| compound | system | theory | remark | relative enthalpy ΔH with respect to AbA BcB stacking [meV per unit cell] | spacing of the atomic planes bounding the van der Waals gap [Å] | ΔV (top vacuum − bottom vacuum) [mV] |
|---|---|---|---|---|---|---|
| bilayer of WSSe (S-W-Se from the bottom) on WSSe (Se-W-S from the bottom) with its upper layer shifted 1/6 of the cell's long diagonal from AbA AbA stacking | under a vertical pressure of 2 GPa, sites lettered from the bottom, anions in capitals, AbA BcB is at 1/3 | r2SCAN+rVV10 | not checked against measurements | 83.81 | 3.216 | -17.8 |
| bilayer of MoSSe (Se-Mo-S from the bottom) on MoSSe (S-Mo-Se from the bottom) with its upper layer shifted 5/12 of the cell's long diagonal from AbA AbA stacking | under a vertical pressure of 1 GPa, sites lettered from the bottom, anions in capitals, AbA BcB is at 1/3 | r2SCAN+rVV10 | not checked against measurements | 10.61 | 3.236 | -30.8 |